| crystal | space group | system | functional | remark | result |
|---|---|---|---|---|---|
| PbSnAu2Na2O4 | C2 | same cell size and shape as Ag2Au2SnPbO4 | PBEsol | - | average nearest-neighbor distance 2.088 angstrom; average Na-site bond length (2 nearest neighbors) 2.238 angstrom |
| Bi2ZnTe | R3m | same cell size and shape as ZnSb2Te | r2SCAN+D3(BJ) | - | average nearest-neighbor distance 2.714 angstrom; mean first-shell distance at the Bi site 2.931 angstrom |
| CdSrO2 | P4/mmm | same cell size and shape as SrCuO2 | r²SCAN | - | average nearest-neighbor distance 2.116 angstrom; average Cd-site bond length (4 nearest neighbors) 1.953 angstrom |
| SrSiN2 | I-42d | on the lattice of SrGeN2 | HSE06 | - | average nearest-neighbor distance 2.027 angstrom; average Si-site bond length (4 nearest neighbors) 1.791 angstrom |
| In2Al2AsBi3 | R3m | on the lattice of In2Al2AsSb3 | r²SCAN | - | average nearest-neighbor distance 2.631 angstrom; average Bi-site bond length (4 nearest neighbors) 2.744 angstrom |
| HfTa2WO10 | P4mm | +3.6% shear strain between [110] and [001] | HSE06 | - | average nearest-neighbor distance 1.841 angstrom; distance from tantalum to the closest atom in its first coordination shell 1.801 angstrom; longest Ta bond length in the first coordination shell 1.902 angstrom |
| AuGeAs | R3m | same cell size and shape as AuSiAs | r²SCAN | - | average nearest-neighbor distance 2.373 angstrom; average Ge-site bond length (4 nearest neighbors) 2.382 angstrom |
| HfSiC2 | P63mc | same cell size and shape as TiSiC2 | r²SCAN | - | average nearest-neighbor distance 1.880 angstrom; average Hf-site bond length (4 nearest neighbors) 2.049 angstrom |
| Ag2RbFrTe2 | P-3m1 | same cell size and shape as FrKAg2Te2 | HSE06 | - | average nearest-neighbor distance 3.147 angstrom; average Rb-site bond length (12 nearest neighbors) 3.747 angstrom |
| V5ZrN6 | P-3m1 | same cell size and shape as ZrTi5N6 | r²SCAN | - | average nearest-neighbor distance 2.128 angstrom; average V-site bond length (6 nearest neighbors) 2.123 angstrom |
| SnGaMn | I4mm | (001) biaxial strain, ε∥ = +1.5%, ε⊥ = 0 | r²SCAN | - | average nearest-neighbor distance 2.865 angstrom; distance from gallium to the closest atom in its first coordination shell 2.860 angstrom; longest Ga bond length in the first coordination shell 2.989 angstrom |
| BaBi2S4 | R-3m | on the lattice of SrBi2S4 | r2SCAN+rVV10 | - | average nearest-neighbor distance 2.853 angstrom; average Ba-site bond length (6 nearest neighbors) 3.066 angstrom |
| CuMgF4 | P21/c | same cell size and shape as MgAgF4 | r²SCAN | doubtful: two programs disagree under PBEsol | average nearest-neighbor distance 1.960 angstrom; average Cu-site bond length (4 nearest neighbors) 1.969 angstrom |
| Pt2RhSc | P4/mmm | uniaxial ε_[100] = +2%, ε⊥ = 0 | r²SCAN | - | average nearest-neighbor distance 2.801 angstrom; distance from platinum to the closest atom in its first coordination shell 2.801 angstrom; longest Pt bond length in the first coordination shell 2.829 angstrom |
| MoW2Ta2 | I4mm | uniaxial ε_[100] = +3%, ε⊥ = 0 | r²SCAN | - | average nearest-neighbor distance 2.783 angstrom; distance from tungsten to the closest atom in its first coordination shell 2.750 angstrom; longest W bond length in the first coordination shell 3.302 angstrom |
| SnAu2Pd2 | I4/mmm | same cell size and shape as Pd2Au2Al | r²SCAN | - | average nearest-neighbor distance 2.737 angstrom; average Sn-site bond length (8 nearest neighbors) 2.700 angstrom |
| Cu2CdGeS2Te2 | Fmm2 | on the lattice of Cu2CdSnS2Te2 | r²SCAN | - | average nearest-neighbor distance 2.463 angstrom; average Ge-site bond length (4 nearest neighbors) 2.483 angstrom |
| Hg4S3Se | I4/mmm | same cell size and shape as Cd4S3Se | r²SCAN | - | average nearest-neighbor distance 2.730 angstrom; average Hg-site bond length (6 nearest neighbors) 2.757 angstrom |
| ZnCu2Sc3 | P4/mmm | uniaxial ε_[110] = +1%, ε⊥ = 0 | r²SCAN | - | average nearest-neighbor distance 2.810 angstrom; distance from copper to the closest atom in its first coordination shell 2.789 angstrom; longest Cu bond length in the first coordination shell 2.846 angstrom |
| Zr3SSe5 | P3m1 | +2% biaxial strain in the (0001) plane, other dimensions held | r2SCAN+D3(BJ) | - | average nearest-neighbor distance 2.678 angstrom; distance from zirconium to the closest atom in its first coordination shell 2.587 angstrom; longest Zr bond length in the first coordination shell 2.718 angstrom |
| Al6As5Sb | P3m1 | (0001) biaxial strain, ε∥ = +3%, ε⊥ = 0 | r²SCAN | - | average nearest-neighbor distance 2.499 angstrom; distance from aluminum to the closest atom in its first coordination shell 2.481 angstrom; longest Al bond length in the first coordination shell 2.688 angstrom |
| BaMg2SbBi | P3m1 | on the lattice of SrMg2SbBi | r²SCAN | - | average nearest-neighbor distance 2.978 angstrom; average Ba-site bond length (6 nearest neighbors) 3.457 angstrom |
| rock salt GaN | Fm-3m | (110) biaxial strain, ε∥ = +4.5%, ε⊥ = 0 | HSE06 | - | average nearest-neighbor distance 2.152 angstrom; distance from nitrogen to the closest atom in its first coordination shell 2.152 angstrom; longest N bond length in the first coordination shell 2.199 angstrom |
| GeSi6C7 | R3m | on the lattice of SnSi6C7 | r²SCAN | - | average nearest-neighbor distance 1.925 angstrom; average Ge-site bond length (4 nearest neighbors) 1.973 angstrom |
| ZnLiPO4 | I-4 | uniaxial ε_[100] = +1%, ε⊥ = 0 | r²SCAN | - | average nearest-neighbor distance 1.668 angstrom; distance from lithium to the closest atom in its first coordination shell 1.997 angstrom; longest Li bond length in the first coordination shell 2.001 angstrom |
| TiLiTe2 | P-3m1 | same cell size and shape as LiScTe2 | r²SCAN | - | average nearest-neighbor distance 2.926 angstrom; average Ti-site bond length (6 nearest neighbors) 2.885 angstrom |
| Ag2CaPbBr6 | R3 | on the lattice of Na2CaPbBr6 | HSE06 | - | average nearest-neighbor distance 2.859 angstrom; average Ag-site bond length (6 nearest neighbors) 3.002 angstrom |
| CoNi3Si8 | Pm-3m | -2.25% uniaxial strain along [110], other dimensions held | r²SCAN | - | average nearest-neighbor distance 2.286 angstrom; distance from silicon to the closest atom in its first coordination shell 2.275 angstrom; longest Si bond length in the first coordination shell 2.314 angstrom |
| Al3As2Sb | P3m1 | (0001) biaxial strain, ε∥ = +2%, ε⊥ = 0 | r²SCAN | - | average nearest-neighbor distance 2.515 angstrom; distance from antimony to the closest atom in its first coordination shell 2.629 angstrom; longest Sb bond length in the first coordination shell 2.683 angstrom |
| MnCdSe2 | R-3m | on the lattice of MnHgSe2 | PBEsol | - | average nearest-neighbor distance 2.660 angstrom; average Cd-site bond length (12 nearest neighbors) 3.440 angstrom |
| Li2GeMoN4 | I-4 | (001) biaxial strain, ε∥ = +2%, ε⊥ = 0 | HSE06 | - | average nearest-neighbor distance 1.930 angstrom; distance from germanium to the closest atom in its first coordination shell 1.856 angstrom; longest Ge bond length in the first coordination shell 1.856 angstrom |
| InYS2 | R-3m | same cell size and shape as ScInS2 | PBEsol | - | average nearest-neighbor distance 2.737 angstrom; average Y-site bond length (6 nearest neighbors) 2.658 angstrom |